Computed values

Au adatom on freestanding 1H-MoS2 (monolayer, ε = 4% biaxial tension) with one S vacancy on each side, nearest to each other by rev-vdW-DF2 on r2SCAN+rVV10 geometries (remark: the same calculation in r2SCAN+rVV10 missed its lab check) => binding energy (at its deepest site, against the free atom, positive if bound) 3.32 eV, energy relative to the free atom (at the transition state for passing through) -2.11 eV, energy relative to an adatom on the pristine sheet (at its deepest site) -2.38 eV, energy relative to an adatom on the pristine sheet (at the transition state for passing through) -1.17 eV
ruthenium (P63/mmc, no. 194), Mn–Mn solute pair (both atoms on Ru lattice sites), supercell with 96 lattice sites by PBEsol on rescaled r2SCAN geometries (remark: the same calculation in r2SCAN missed its lab check on indium's pairs in Cu and Ag; the functionals find different magnetic states) => binding energy (of the most stable configuration found, positive if they attract) 0.014 eV